DFT results

[r2SCAN+rVV10] ZrO2:(Y,W) in the polar Pca2₁ phase, on 6.25% and 3.12% of cation sites respectively, stress-free, single Zr29Y2WO64 special quasirandom structure, collective polarization reversal through the Pbcm intermediate with oxygen crossing the cation planes (remark: not checked against measurements): energy barrier for polarization reversal = 128.8 meV per formula unit, ΔE(reversed − initial), same dopant site occupancy = 0.6 meV per formula unit, spontaneous polarization Ps (half the switched charge along c) = 66.8 μC/cm2
[transition-state theory with Eckart tunneling on r2SCAN-D4//ωB97X-D3(BJ)] WH2(CH3)4 + H2 → WH3(CH3)3 + CH4 (gas-phase protonolysis) (remark: the same calculation in ωB97M-V missed its lab check on rates): base-10 logarithm of the limiting high-pressure rate constant k∞ in cm³ molecule⁻¹ s⁻¹ at 100 °C = -19.9, base-10 logarithm of the limiting high-pressure rate constant k∞ in cm³ molecule⁻¹ s⁻¹ at 200 °C = -18.4, base-10 logarithm of the limiting high-pressure rate constant k∞ in cm³ molecule⁻¹ s⁻¹ at 300 °C = -17.4, base-10 logarithm of the limiting high-pressure rate constant k∞ in cm³ molecule⁻¹ s⁻¹ at 400 °C = -16.7
[HSE06] ordered Hf0.5Zr0.5O2 (#7), N–N complex (N_O–N_O), polar orthorhombic phase, Hf and Zr in alternate (001) planes, charge -1, spin 1/2, on the O site with 2 Hf and 1 Zr at a mean 2.11 Å and the O site with 2 Hf and 2 Zr at a mean 2.19 Å, about C1 symmetry, nucleus: Hf with 1 N at 2.10 Å and 6 O at 2.11 to 2.25 Å, 2.1 Å from the atom with the most spin (remark: this charge is never the stable one; the isotropic part lacks core polarization): principal component of A(¹⁷⁷Hf) with the smallest absolute value = -24.5 MHz, hafnium-177 hyperfine interaction tensor eigenvalue with the middle absolute value = -26.4 MHz, hafnium-177 hyperfine interaction tensor eigenvalue farthest from zero = -27.0 MHz
[r2SCAN+rVV10] wurtzite-structured ZnO(10-10) with no adsorbates, reaction SiH(NMe2)3 → SiH(NMe2)2* + NMe2* (dissociative adsorption), periodic surface cell, 1.34 nm² (remark: this method missed its lab check on barriers; a lower path may exist; crowded by its periodic images; the saddle may be that of another motion): Ea (relative to the adsorbed state) = 0.35 eV, ΔETS with reactants at infinite separation as reference = -2.11 eV, activation energy of the reverse reaction = 0.02 eV, overall energy barrier (largest rise from any state to a later one) = 0.35 eV